Formula	System	Functional	Remark	Result
HfCp2Me2 adsorbed on Si(100)-(2×1), with one Cl on each dimer atom	coverage 0.85 per nm², intact	r2SCAN+rVV10	at best metastable, as a reacted form is lower in r2SCAN+rVV10	total Bader charge summed over the adsorbate atoms, net of nuclear charge 0.01 e; vacuum level shift ΔE_vac due to adsorption 0.05 eV
AlI2 adsorbed on Al-terminated γ-TiAl(110)	-	rev-vdW-DF2	-	q_Bader(ads) -0.76 e; ΔΦ (after minus before adsorption) at one adsorbate per 1.37 nm² 0.26 eV; top harmonic vibrational frequency of the adsorbed species 311 cm^-1
RuO4 adsorbed on TiN(111) terminated by a NH monolayer that continues the N sublattice	coverage 1.08 per nm², intact	r2SCAN+rVV10	an idealized termination; a bond of the surface opens	total Bader charge summed over the adsorbate atoms, net of nuclear charge -1.42 e; work function change upon adsorption 2.39 eV
HF adsorbed on amorphous SiO2 functionalized with Si-CH3 groups at 4.1 per nm²	coverage 0.69 per nm², intact	r2SCAN+rVV10	one small patch, and a learned potential made the glass	total Bader charge summed over the adsorbate atoms, net of nuclear charge -0.04 e; vacuum level shift ΔE_vac due to adsorption 0.10 eV
BuSH adsorbed on Si0.5Ge0.5(100)-(2×1), with one H on each dimer atom	coverage 0.82 per nm², intact	r2SCAN+rVV10	one random arrangement of the alloy	total Bader charge summed over the adsorbate atoms, net of nuclear charge 0.00 e; vacuum level shift ΔE_vac due to adsorption -0.32 eV
OSiO adsorbed on Rh(111)	-	rev-vdW-DF2	-	q_Bader(ads) -0.27 e; ΔΦ (after minus before adsorption) at one adsorbate per 1.01 nm² 0.37 eV; top harmonic vibrational frequency of the adsorbed species 968 cm^-1
adsorbed SiH2Cl on Ni–Si-terminated NiSi(010) (lattice constants ordered b < a < c)	-	rev-vdW-DF2	some starts fell apart, so it may be short-lived	q_Bader(ads) -0.16 e; ΔΦ (after minus before adsorption) at one adsorbate per 1.16 nm² 0.14 eV; top harmonic vibrational frequency of the adsorbed species 2123 cm^-1
CH3N(CH3)NH(ads) on nitrogen-terminated ε-TaN(10-11)	-	rev-vdW-DF2	-	q_Bader(ads) -0.56 e; ΔΦ (after minus before adsorption) at one adsorbate per 1.12 nm² -0.92 eV; top harmonic vibrational frequency of the adsorbed species 3275 cm^-1
SiCH3(ads) on Co(0001)	-	rev-vdW-DF2	-	q_Bader(ads) 0.44 e; ΔΦ (after minus before adsorption) at one adsorbate per 0.85 nm² -0.66 eV; top harmonic vibrational frequency of the adsorbed species 3027 cm^-1
BH2 adsorbed on Mo(110) precovered with 23.2 B per nm²	1.12 nm² cell	rev-vdW-DF2	an adsorbed state may be short-lived	q_Bader(ads) 0.17 e; adsorption-induced work function change -0.01 eV; top harmonic vibrational frequency of the adsorbed species 2612 cm^-1
SiMe3F adsorbed on bare NiAl(110)	coverage 1.08 per nm², intact	r2SCAN+rVV10	-	total Bader charge summed over the adsorbate atoms, net of nuclear charge -0.10 e; work function change upon adsorption -1.27 eV
Ru(Me-amd)(CO) adsorbed on Ru(10-15)	Me-amd: N,N'-dimethylacetamidinate	rev-vdW-DF2	-	q_Bader(ads) -0.48 e; ΔΦ (after minus before adsorption) at one adsorbate per 1.35 nm² -0.81 eV; top harmonic vibrational frequency of the adsorbed species 3075 cm^-1
imidazole adsorbed on amorphous Si3N4 with 4.3 NH2 and 4.3 NH per nm²	coverage 0.86 per nm², intact	r2SCAN+rVV10	one small patch, and a learned potential made the glass; the surface is metastable, as it has a lower form	total Bader charge summed over the adsorbate atoms, net of nuclear charge -0.02 e; vacuum level shift ΔE_vac due to adsorption 0.49 eV
LaCp3 adsorbed on bare Cu(111)	coverage 1.14 per nm², intact	r2SCAN+rVV10	at best metastable, as a reacted form is lower in r2SCAN+rVV10	total Bader charge summed over the adsorbate atoms, net of nuclear charge 0.01 e; work function change upon adsorption -0.48 eV
AlCl3 adsorbate on Ge(110) with a complete Ge–H termination layer	coverage 0.74 per nm², intact	r2SCAN+rVV10	-	total Bader charge summed over the adsorbate atoms, net of nuclear charge -0.03 e; vacuum level shift ΔE_vac due to adsorption 0.78 eV
Mo(NH2)Cl4 on Mo/N-terminated β-Mo2N(001)	-	rev-vdW-DF2	-	q_Bader(ads) -1.27 e; ΔΦ (after minus before adsorption) at one adsorbate per 1.08 nm² 1.15 eV; top harmonic vibrational frequency of the adsorbed species 3405 cm^-1
imidazole adsorbed on amorphous Al2O3 with 7.2 OH per nm²	coverage 0.90 per nm², intact	r2SCAN+rVV10	one small patch, and a learned potential made the glass; the surface is metastable, as it has a lower form	total Bader charge summed over the adsorbate atoms, net of nuclear charge 0.03 e; vacuum level shift ΔE_vac due to adsorption -1.30 eV
InEt3 adsorbed on bare wurtzite ZnO(10-10)	coverage 0.75 per nm², intact	r2SCAN+rVV10	partly dissociated, with a bond stretched by over 18%; at best metastable, as a reacted form is lower in r2SCAN+rVV10	total Bader charge summed over the adsorbate atoms, net of nuclear charge 0.22 e; vacuum level shift ΔE_vac due to adsorption -0.65 eV
atomic Cl on Si-precovered Ir(111) (16.5 Si/nm²)	1.03 nm² cell	rev-vdW-DF2	the layer has a lower arrangement that the search missed; the layer is metastable	q_Bader(ads) -0.73 e; adsorption-induced work function change 0.22 eV; top harmonic vibrational frequency of the adsorbed species 334 cm^-1
CH3 on an initially clean (110) surface of RuAl	coverage 1.00 per nm², intact	r2SCAN+rVV10	-	total Bader charge summed over the adsorbate atoms, net of nuclear charge -0.52 e; work function change upon adsorption -0.29 eV; absolute Hirshfeld spin moment of the adsorbate 0.00 μB
HfCp(NMe2)3 adsorbed on bare W(110)	coverage 0.88 per nm², intact	r2SCAN+rVV10	-	total Bader charge summed over the adsorbate atoms, net of nuclear charge -0.46 e; work function change upon adsorption -1.86 eV
SiHCl2 adsorbed on Si-terminated MnP-type RhSi(011) (axes b < a < c)	-	rev-vdW-DF2	some starts fell apart, so it may be short-lived	q_Bader(ads) 0.07 e; ΔΦ (after minus before adsorption) at one adsorbate per 1.58 nm² 0.01 eV; top harmonic vibrational frequency of the adsorbed species 1575 cm^-1
AlH(CH3)/Al3Ta(110) (Al-terminated)	-	rev-vdW-DF2	-	q_Bader(ads) -0.31 e; ΔΦ (after minus before adsorption) at one adsorbate per 1.4 nm² 0.00 eV; top harmonic vibrational frequency of the adsorbed species 3011 cm^-1
Co(Me-amd) adsorbed on Al/Co-terminated CoAl(110)	Me-amd: N,N'-dimethylacetamidinate	rev-vdW-DF2	-	q_Bader(ads) -0.80 e; ΔΦ (after minus before adsorption) at one adsorbate per 0.91 nm² -1.51 eV; top harmonic vibrational frequency of the adsorbed species 3054 cm^-1
octafluorocyclobutane adsorbed on bare rutile TiO2(110)	coverage 0.87 per nm², intact	r2SCAN+rVV10	-	total Bader charge summed over the adsorbate atoms, net of nuclear charge -0.01 e; vacuum level shift ΔE_vac due to adsorption -0.44 eV
HCO/CoSi2(111) (Si-terminated)	-	rev-vdW-DF2	-	q_Bader(ads) -0.79 e; ΔΦ (after minus before adsorption) at one adsorbate per 1.12 nm² -0.14 eV; top harmonic vibrational frequency of the adsorbed species 2918 cm^-1
EtOH adsorbed on bare monoclinic HfO2(001)	coverage 0.95 per nm², intact	r2SCAN+rVV10	the surface is metastable, as it has a lower form; at best metastable, as a reacted form is lower in r2SCAN+rVV10	total Bader charge summed over the adsorbate atoms, net of nuclear charge 0.03 e; vacuum level shift ΔE_vac due to adsorption -0.90 eV
Hf(NMe2)4 adsorbed on bare α-MoO3(010)	coverage 0.77 per nm², intact	r2SCAN+rVV10	the gap nearly closes, so it's sensitive to the cell and method	total Bader charge summed over the adsorbate atoms, net of nuclear charge 0.99 e; vacuum level shift ΔE_vac due to adsorption -2.16 eV; absolute Hirshfeld spin moment of the adsorbate 0.97 μB
CO adsorption complex on clean Ta(110)	coverage 0.81 per nm², intact	r2SCAN+rVV10	-	total Bader charge summed over the adsorbate atoms, net of nuclear charge -1.69 e; work function change upon adsorption -0.04 eV
H2S on InP(100)(2×2) terminated by P dimers carrying one H per dimer	coverage 0.72 per nm², intact	r2SCAN+rVV10	-	total Bader charge summed over the adsorbate atoms, net of nuclear charge -0.01 e; vacuum level shift ΔE_vac due to adsorption -0.16 eV
atomic Cl adsorbed on Al-terminated θ-CuAl2(001) precovered with 6.8 CH3 per nm²	1.46 nm² cell	rev-vdW-DF2	the surface itself rearranges	q_Bader(ads) -0.80 e; adsorption-induced work function change 0.20 eV; top harmonic vibrational frequency of the adsorbed species 271 cm^-1
GaMe3 adsorbed on hydroxylated bixbyite Y2O3(111), with 3.1 bridging OH per nm²	coverage 0.52 per nm², intact	r2SCAN+rVV10	-	total Bader charge summed over the adsorbate atoms, net of nuclear charge -0.15 e; vacuum level shift ΔE_vac due to adsorption 0.39 eV